DFT results

RbBePO4 (Pna21, No. 33) / r²SCAN / shear modulus μ 38 GPa / modulus of elasticity in tension 95 GPa
LiMgB3 (R-3m, No. 166) / r²SCAN / shear modulus μ 49 GPa / modulus of elasticity in tension 116 GPa
VRhGe (F-43m) / r²SCAN+rVV10 / shear modulus μ 66 GPa / modulus of elasticity in tension 176 GPa
La2BiV3O12 (P-1) / r²SCAN / shear modulus μ 45.4 GPa / modulus of elasticity in tension 122 GPa
MnBeB3 (Pmn21, No. 31) / r²SCAN / shear modulus μ 216 GPa / modulus of elasticity in tension 498 GPa
SrLaTiTaO4N2 (P1) / r²SCAN / shear modulus μ 98 GPa / modulus of elasticity in tension 245 GPa
ZnTeSe2 (I-43m) / r²SCAN / shear modulus μ 6 GPa / modulus of elasticity in tension 16 GPa
Li5Ni2Si2 (P-3m1, No. 164) / r²SCAN / shear modulus μ 40 GPa / modulus of elasticity in tension 94 GPa
TlTaW2Te6 (P-62m) / r²SCAN+rVV10 / shear modulus μ 22 GPa / modulus of elasticity in tension 55 GPa
PdAg (P63/mmc, No. 194) / r²SCAN / shear modulus μ 47 GPa / modulus of elasticity in tension 126 GPa
Na5Tb4Si4O16F (I-4, No. 82) / r²SCAN / shear modulus μ 54 GPa / modulus of elasticity in tension 141 GPa
Ca3Cd(O2)4 (R-3, No. 148) / r²SCAN / shear modulus μ 26 GPa / modulus of elasticity in tension 73 GPa
dmitryivanovite (CaAl2O4) / r²SCAN / shear modulus μ 49 GPa / modulus of elasticity in tension 124 GPa
Sc4MgAg3 (Pmmm, No. 47) / r²SCAN / shear modulus μ 33 GPa / modulus of elasticity in tension 87 GPa
Sr2CaHf2Ta2O12 (P1) / r²SCAN / shear modulus μ 87 GPa / modulus of elasticity in tension 222 GPa
Co2Al9 (P21/c, No. 14) / r²SCAN / shear modulus μ 83 GPa / modulus of elasticity in tension 200 GPa
Si11As4 (C2/m, No. 12) / r²SCAN / shear modulus μ 43 GPa / modulus of elasticity in tension 105 GPa
Ni(ClO3)2 (P21, No. 4) / r²SCAN+U / shear modulus μ 14 GPa / modulus of elasticity in tension 35 GPa
ScSbS3 (Pnma, No. 62) / r²SCAN+D4 / shear modulus μ 23 GPa / modulus of elasticity in tension 58 GPa
WMo3Re4 (Pm, No. 6) / r²SCAN / shear modulus μ 134 GPa / modulus of elasticity in tension 353 GPa
Ba2C12HF (P-6m2, No. 187) / r²SCAN / shear modulus μ 87 GPa / modulus of elasticity in tension 215 GPa
TiV4C (I4/mmm, No. 139) / PBEsol / shear modulus μ 53 GPa / modulus of elasticity in tension 146 GPa
LiBe2AlSe4 (I-4) / r²SCAN / shear modulus μ 35 GPa / modulus of elasticity in tension 89 GPa
TlO (R-3m) / r²SCAN / shear modulus μ 28 GPa / modulus of elasticity in tension 77 GPa